First-principles data

We ran r2SCAN meta-GGA on osmium replacing germanium in argutite (GeO₂) (charge +2) (remark: such values missed their lab check) and found that its initial-state ΔEB(O 1s) w.r.t. perfect crystal (avg. of 4 atoms at r = 1.9 Å from defect center, lower-valued of 2 site types at this r) is 1.66 eV, its average initial-state O 1s core-level shift (CLS, binding-energy scale) from pristine bulk for 2 atoms in the shell 1.9 Å from the defect center, higher in value of the shell's 2 environments is 2.04 eV, its Ge 2p core-electron binding energy shift ΔCEBE referenced to defect-free bulk (initial-state model, mean of 2 atoms at a distance of 3.0 Å from the defect centre) is 0.56 eV, its O 1s core-electron binding energy shift ΔCEBE referenced to defect-free bulk (initial-state model, mean of 4 atoms at a distance of 3.3 Å from the defect centre) is 0.57 eV, its O 1s core-electron binding energy shift ΔCEBE referenced to defect-free bulk (initial-state model, mean of 3 atoms at a distance of 3.5 Å from the defect centre) is 0.58 eV and its Ge 2p core-electron binding energy shift ΔCEBE referenced to defect-free bulk (initial-state model, mean of 2 atoms at a distance of 3.5 Å from the defect centre) is 0.73 eV.

We ran r2SCAN meta-GGA on the complex formed by niobium replacing zirconium and strontium replacing zirconium in monoclinic ZrO₂ in P2₁/c (charge -1) (remark: such values missed their lab check) and found that its initial-state O 1s BE shift vs. pristine bulk (one atom, 3.0 Å from defect center) is 0.02 eV, its initial-state O 1s BE shift vs. pristine bulk (one atom, 3.1 Å from defect center) is -0.47 eV, its initial-state O 1s BE shift vs. pristine bulk (one atom, 3.5 Å from defect center) is -0.62 eV, its initial-state O 1s BE shift vs. pristine bulk (one atom, 3.8 Å from defect center) is 0.02 eV, its initial-state O 1s BE shift vs. pristine bulk (one atom, 3.9 Å from defect center) is -0.53 eV and its initial-state O 1s BE shift vs. pristine bulk (one atom, 4.0 Å from defect center) is 0.14 eV.